DFT results

clean Si(001)-2x1, Ge top layer, reaction Al (adatom) + Ge (top layer) → Al (top layer) + Ge (adatom) (incorporation of an adatom), 2.36 nm² supercell / r²SCAN+rVV10 (remark: not checked against measurements; includes a rearrangement of the surface) / incorporation energy (negative if favorable) 0.06 eV